Computed values

MGGAC run on Cu2SrO3 in Cmmm finished: density of states within about 0.4 eV of the Fermi level = 0.302 states/eV per atom
DFT-PBEsol run on PtIr7 in Fm-3m, neutral Pt on the Ir site (next to 10 Ir and 2 Pt), 32-atom host supercell finished: density of states within about 0.4 eV of the Fermi level = 1.069 states/eV per atom
DFT-HSE06 run on Ti4LaCa3O12 in Pm, vanadium substituting for Ti (site 2 of 2), site fraction 1/8 finished: density of states within about 0.4 eV of the Fermi level = 0.108 states/eV per atom, spin polarisation near the Fermi level = 41.91 %, net spin moment of the cell = 2.966 μB, largest spin moment on one atom = 1.589 μB
DFT-HSE06 run on Ga4AgAu3Sr2 in C222, In substituting for Au (5-fold site), site fraction 1/9 finished: density of states within about 0.4 eV of the Fermi level = 0.369 states/eV per atom
DFT-PBEsol run on Hf8C5N3 in R-3m, neutral N vacancy, 32-atom host supercell finished: density of states within about 0.4 eV of the Fermi level = 0.221 states/eV per atom
DFT-PBEsol run on Ga23LiGe3 in C2 finished: density of states within about 0.4 eV of the Fermi level = 0.393 states/eV per atom
r2SCAN+D3(BJ) run on Pt4HfSe9Te in P3m1, neutral Pt vacancy (site 4 of 4), 45-atom host supercell finished: density of states within about 0.4 eV of the Fermi level = 0.295 states/eV per atom
DFT-r2SCAN run on NiPt2Fe in P4mm, Zn substituting for Fe, site fraction 1/8 finished: density of states within about 0.4 eV of the Fermi level = 0.793 states/eV per atom, spin polarisation near the Fermi level = -47.56 %, net spin moment of the cell = 32.74 μB, largest spin moment on one atom = 3.282 μB
HSE06+D3(BJ) run on ZrMo3S5Te3 in P3m1, Se substituting for S (site 4 of 5), 1 in 20 finished: density of states within about 0.4 eV of the Fermi level = 0.141 states/eV per atom, spin polarisation near the Fermi level = 20.25 %, net spin moment of the cell = 3.508 μB, largest spin moment on one atom = 0.357 μB
r2SCAN+SOC run on RuZr5Sb3 in P63/mcm, neutral Ru vacancy, 36-atom host supercell finished: density of states within about 0.4 eV of the Fermi level = 0.668 states/eV per atom
DFT-PBEsol run on AuCo2Zr3 in P4/mmm, neutral Zr vacancy (13-fold site), 24-atom host supercell finished: density of states within about 0.4 eV of the Fermi level = 0.983 states/eV per atom, spin polarisation near the Fermi level = 1.73 %, net spin moment of the cell = 3.391 μB, largest spin moment on one atom = 0.811 μB
HISS run on Mg15Y in P-6m2, Li substituting for Mg (site 5 of 5), 1 in 30 finished: density of states within about 0.4 eV of the Fermi level = 0.385 states/eV per atom
optPBE-vdW run on Al2PtRu in P4/mmm finished: density of states within about 0.4 eV of the Fermi level = 0.199 states/eV per atom
DFT-PBEsol run on NiCoAs in Pnma, neutral As on the Co site, 24-atom host supercell finished: density of states within about 0.4 eV of the Fermi level = 0.685 states/eV per atom
DFT-r2SCAN run on Sn2PtSc6 in P31m finished: density of states within about 0.4 eV of the Fermi level = 1.140 states/eV per atom
vdW-DF-cx run on AlBa3O5 in I4/mcm, Cd substituting for Al, site fraction 1/8 finished: density of states within about 0.4 eV of the Fermi level = 0.876 states/eV per atom
DFT-HSE06 run on Al2Ga2N3P in R3m, neutral P on the Ga site (next to 1 N), 32-atom host supercell finished: density of states within about 0.4 eV of the Fermi level = 0.009 states/eV per atom
DFT (LDA) run on Al5Ag in P3m1, neutral Al vacancy (site 2 of 10), 48-atom host supercell finished: density of states within about 0.4 eV of the Fermi level = 0.368 states/eV per atom
WC run on GaAgMg2Ba in I4mm, neutral Ga on the Ag site, 25-atom host supercell finished: density of states within about 0.4 eV of the Fermi level = 0.625 states/eV per atom
DFT-r2SCAN run on La8SbP3Te4 in R-3m, neutral La vacancy (next to 2 P, 1 Sb and 3 Te), 32-atom host supercell finished: density of states within about 0.4 eV of the Fermi level = 0.363 states/eV per atom
vdW-DF-cx run on Al6WTi in C2/m finished: density of states within about 0.4 eV of the Fermi level = 0.306 states/eV per atom
DFT-PBEsol run on ZrTa2C3 in I4/mmm, neutral C vacancy (next to 2 Ta and 4 Zr), 30-atom cell finished: density of states within about 0.4 eV of the Fermi level = 0.300 states/eV per atom
DFT-PBEsol run on Pd5CoAs in P4/mmm, neutral Pd vacancy (12-fold site), 28-atom host supercell finished: density of states within about 0.4 eV of the Fermi level = 0.840 states/eV per atom, spin polarisation near the Fermi level = -1.63 %, net spin moment of the cell = 0.121 μB, largest spin moment on one atom = 2.241 μB
DFT-PBEsol run on Cu3AgSr2Sb4 in P-4m2 finished: density of states within about 0.4 eV of the Fermi level = 0.310 states/eV per atom
DFT-r2SCAN run on BiAuCa in Cmc21, Si substituting for Bi, site fraction 1/8 finished: density of states within about 0.4 eV of the Fermi level = 0.153 states/eV per atom
r2SCAN+SOC run on Mo2V5Nb in I4/mmm, neutral Nb vacancy, 32-atom host supercell finished: density of states within about 0.4 eV of the Fermi level = 1.263 states/eV per atom
r2SCAN+SOC run on La2AgGa10 in C2/m, neutral Ga vacancy (site 1 of 4), 26-atom cell (remark: doubtful: the k-mesh, or the interpolation on it, may be too coarse) finished: density of states within about 0.4 eV of the Fermi level = 0.316 states/eV per atom
DFT-r2SCAN run on L12 SnPt3, Cd substituting for Sn, site fraction 1/8 finished: density of states within about 0.4 eV of the Fermi level = 0.401 states/eV per atom
DFT-HSE06 run on Ag13Pd3 in Amm2, Li substituting for Pd (next to 11 Ag and 1 Pd), site fraction 1/6 finished: density of states within about 0.4 eV of the Fermi level = 0.221 states/eV per atom
r2SCAN+SOC run on Zr5Ge3 in Fmmm, neutral Zr vacancy (site 1 of 3), 32-atom host supercell finished: density of states within about 0.4 eV of the Fermi level = 0.806 states/eV per atom
rev-vdW-DF2 run on TiZrHfTe6 in P3m1, Bi substituting for Hf, site fraction 1/4 finished: density of states within about 0.4 eV of the Fermi level = 0.411 states/eV per atom
SCAN run on ZrNbCGe in P-3m1 finished: density of states within about 0.4 eV of the Fermi level = 0.375 states/eV per atom